Co$_{3}$Al$_{2}$Ge$_{2}$ (Immm, No. 71), -1% (100) biaxial strain by SOGGA => density of states within about 0.2 eV of the Fermi level 0.489 states/eV per atom
Sc$_{4}$PSe$_{3}$ (Pm$\bar{3}$m, No. 221), +2% (111) biaxial strain by r2SCAN => volume 20 Å³ per atom
Sr2LuBiO6 (C2/m) by HSE06 => calculated smallest direct gap 3.769 eV
CoNiCuAl$_{2}$ (P3m1, No. 156) by PBEsol => elastic constant C33 313.0 GPa, elastic constant C44 47.62 GPa, Poisson's ratio (Hill average) 0.322, longitudinal speed of sound in a polycrystal 6.185 km/s, transverse speed of sound in a polycrystal 3.168 km/s, elastic Debye temperature 450.7 K
SnSiGe2 (R3m), +3% biaxial strain in the (0001) plane by rev-vdW-DF2 => volume 27 Å³ per atom
Ti$_{2}$MoSi$_{2}$ (C2/m, No. 12) by r²SCAN+SOC => energy of formation -0.3 eV per atom
SrSnP$_{2}$O$_{8}$ (C2/m, No. 12) by WC (remark: doubtful: it includes the strain energy of another functional's geometry) => energy of formation -2.4 eV per atom
ZrTiAs$_{2}$O (C2/m, No. 12) by PBEsol => volume 18 Å³ per atom
TaRh2 (Cmmm) by LDA (remark: doubtful: it includes the strain energy of another functional's geometry) => energy of formation -0.6 eV per atom
Zr$_{2}$PtS$_{2}$Se$_{4}$ (P3m1, No. 156) by r²SCAN+rVV10 => mean electron mass 0.57 electron masses
HfTi$_{2}$VN$_{4}$ (P3m1, No. 156) by LDA => volume 9 Å³ per atom
ScRhGa$_{5}$ (P4/mmm, No. 123) by HSE06 (remark: without LO-TO splitting) => top optical phonon 265 cm⁻¹
ZnHgTi$_{2}$O$_{6}$ (R3, No. 146) by r2SCAN => volume 11 Å³ per atom
Sr$_{2}$CaAu$_{3}$Si$_{6}$ (C2/m, No. 12) by r2SCAN => bulk modulus 76 GPa
BiIn$_{2}$SbTe$_{6}$ (Pm, No. 6), biaxially strained by +3% in the (001) plane, cell otherwise fixed by LDA => calculated smallest direct gap 0.413 eV
TiCoGe$_{2}$Si$_{2}$ (R3m, No. 160) by SevenNet-l3i5 (machine-learned potential) => volume 16 Å³ per atom
Ti$_{6}$P (P$\bar{3}$1m, No. 162) by r²SCAN+rVV10 (remark: doubtful: it includes the strain energy of another functional's geometry) => energy of formation -0.3 eV per atom
Sc$_{2}$S (P$\bar{3}$m1, No. 164) by PBEsol => energy of formation -1.3 eV per atom
CoCN$_{2}$ (P6$_{3}$/mmc, No. 194) by r2SCAN => volume 9 Å³ per atom
MgCuAgHfTe$_{4}$ (I$\bar{4}$, No. 82) by PET-MAD-S 1.6 (machine-learned potential) => bulk modulus 45 GPa
Cd$_{2}$ZnO$_{3}$ (Cc, No. 9), at p = 5 GPa by r2SCAN => lowest optical phonon at the zone centre (negative if imaginary) 38.58 cm⁻¹
baddeleyite-type TiO$_{2}$ (P2$_{1}$/c, No. 14) by HSE06 => calculated band gap 3.9 eV [experimental value: TiO2 (phase not stated): band gap 3.12 eV (300 K)]
CdSiPAs (I2$_{1}$2$_{1}$2$_{1}$, No. 24), constrained to the MgSiPAs lattice by HSE06 => calculated smallest direct gap 1.686 eV
Li$_{2}$V$_{2}$SeS$_{5}$ (P1, No. 1) by HSE06 => energy of formation -0.9 eV per atom